Simulation summary

the elementary step cyclo[CH(SiH2)CHCHCHCH]_ads → cyclo[CH(SiH)CHCHCHCH]_ads + H_ads at the Si-terminated TaSi2(10-12) surface was studied in RPBE//rev-vdW-DF2, where its activation energy from the adsorbed reactant equals 0.83 eV.
Within r²SCAN+rVV10, the reaction N-SiH2I* + H → N-SiH2* + HI (ligand's removal by a hydrogen atom; following N-H* + SiH2I2 → N-SiH2I* + HI; the grafted Si is bonded to one NH of the surface) on β-Si3N4(0001) with 6.0 NH2 and 6.0 NH per nm² (1.50 nm² cell) is found to have a ΔE_ZPE of reaction, separated products minus separated reactants of 0.07 eV.
Within rev-vdW-DF2, the reaction MoOI2* → MoI2* + O* on Si-terminated Mo3Si(110) (remark: this method puts whole depositions too far uphill) is found to have a reaction energy with each species adsorbed separately of 0.26 eV.
SiMe3Cl adsorbed on a free monolayer of MoS2 (molecular adsorbate, areal density 0.72 nm⁻²) was studied in r²SCAN+rVV10 (remark: not checked against measurements), where its electronic adsorption energy ΔE_ads, exothermic negative equals -0.37 eV.
Within PBE0-D3(BJ)//ωB97X-D3(BJ), the gas-phase dissociative ionization e⁻ + SiH3(OSiMe3) → SiH2(OSiMe3) + H⁺ + 2 e⁻ (remark: not checked against measurements) is found to have a thermochemical threshold at 0 K of 17.36 eV.
In single atom + V_Te(top) + V_Te(bottom), same column, in free-standing 1H-MoTe2 monolayer was studied in r²SCAN+rVV10 (remark: this method missed its lab check; the top is a crossing of two electronic states), where its penetration transition-state energy vs. free atom equals -1.40 eV, its transition-state energy of through-layer migration, bulk indium as reference equals 1.25 eV and its energy relative to an adatom on the pristine sheet at the transition state for passing through equals -0.13 eV.
Nb (single atom) / free-standing pristine 1L 1H-WSe2 was studied in HSE06+rVV10 on r²SCAN+rVV10 geometries (remark: the same calculation in r2SCAN+rVV10 missed its lab check; a lower state that displaces an atom of the sheet isn't counted), where its maximum binding energy over all sites, relative to the free atom (positive = bound) equals 2.61 eV.
NbO2 (I41/a) was studied in optB88-vdW//rev-vdW-DF2 (remark: not checked against measurements), where its harmonic-phonon reaction enthalpy for formation from solid Nb and O2 gas (298 K, 1 bar) equals -2.801 eV atom⁻¹.
gaseous As(vinyl)3 (name: trivinylarsine) was studied in binary-encounter-Bethe (BEB) theory on Hartree-Fock orbitals with an ωB97M-V threshold (remark: not checked against measurements), where its total electron impact ionisation cross-section at 10 eV equals 0.330 Å², its total electron impact ionisation cross-section at 12 eV equals 1.42 Å², its total electron impact ionisation cross-section at 15 eV equals 3.63 Å², its total electron impact ionisation cross-section at 20 eV equals 7.49 Å², its total electron impact ionisation cross-section at 30 eV equals 13.2 Å² and its total electron impact ionisation cross-section at 50 eV equals 17.6 Å².
Within r²SCAN+rVV10, a substitutional iodine dopant (I_Te) in trigonal Te is found to have a minimum I–Te interatomic distance in charge state +1 of 3.07 angstrom and a displacement of I from the lattice site in charge state +1 of 0.31 angstrom.
Si(GeH3)(SiH3)2-H + H2O (aqueous Si-H cleavage, SiGe cluster model) (3 additional explicit water molecules, pure water, associative mechanism) was studied in ωB97M-V/SMD//B3LYP-D4 (remark: this method missed its lab check), where its Gibbs free energy barrier at 25 °C (largest rise from the reactants or any preceding minimum) equals 141.3 kJ/mol and its log10(k_Eyring/s⁻¹) per bond at 25 °C in pure water equals -12.0.
Within ωB97M-V//r²SCAN+rVV10, the reaction [CH3O3S]* + Hf(NMe2)4 → NMe2* + [CH3O3S]Hf(NMe2)3 (Hf(NMe2)4 = tetrakis(dimethylamido)hafnium) at a full inhibitor layer of methanesulfonic acid (bound by MeSO3H + OH* → CH3SO3* + H2O; 3.4 per nm²), less one molecule per cell, on amorphous SiO2 surface with an OH density of 4.1 nm⁻² (slab cell with a surface area of 1.45 nm²) (remark: not checked against measurements; one patch of a glass that a learned potential made; the separated products may be too high; the slab has a lower form) is found to have an energy of the separated products relative to the separated reactants of -0.73 eV.